DFT results

| Crystal | Case | Method | Remark | Result |
|---|---|---|---|---|
| amorphous InZnO_x (In/Zn = 5/1) | O atom (bonded to 3 In; 2.77 Å from the defect) at an O vacancy (charge +2; the missing O was bonded to 3 In; nearest metals In at 2.0 Å, In at 2.3 Å, In at 2.7 Å, In at 3.2 Å and In at 3.3 Å) | LAK on r2SCAN geometries | such values missed their lab check; a learned potential made the glass | ¹⁷O quadrupolar coupling constant C_Q 3.84 MHz |
| α-cristobalite SiO2(101) with 4.9 single silanols per nm² | Hf atom (in Cl3HHfLaO2; bonded to O and 3 Cl, and to O of the surface) of the adsorbed product of the step La-O-H* + HfCl4 → La-O-HfCl3* + HCl (earlier: LaCp3 binds at O-H and loses Cp as CpH, then H2O replaces the grafted group's Cp with OH, releasing CpH (twice)), coverage 0.61 per nm² | r2SCAN ΔSCF on r2SCAN+rVV10 geometries | not checked against measurements; the product may have lower forms; less sure for a transition metal in a compound | initial-state contribution to the Hf 4f7/2 core-level shift relative to Hf bonded to 4 Cl in gas-phase HfCl₄ -1.23 eV |
| B at the Σ3 (111)[1-10] symmetric tilt grain boundary of bcc Mo | one solute atom per 0.69 nm² | DFT-r2SCAN | this method missed its lab check | solute binding energy at the most stable site relative to an interstitial site in bulk Mo, negative if bound -2.84 eV |
| gas-phase oxidative addition Rh(C2H4)Cp + CH4 → RhH(C2H4)(CH3)Cp | - | transition-state theory with Eckart tunneling on ωB97M-V//ωB97X-D3(BJ) | this method missed its lab check on rates; may be far slower at low pressure | log10(k∞/cm³ molecule⁻¹ s⁻¹) at 100 °C -13.9; log10(k∞/cm³ molecule⁻¹ s⁻¹) at 200 °C -13.7; log10(k∞/cm³ molecule⁻¹ s⁻¹) at 300 °C -13.5; log10(k∞/cm³ molecule⁻¹ s⁻¹) at 400 °C -13.4 |